MgMnMo2O8 (P2), under biaxial strain of +1% in the (010) plane, other dimensions fixed
functional: PBEsol+DMFT
largest persistent d-electron local moment in the paramagnet: 4.787 μB
max. instantaneous d moment: 4.810 μB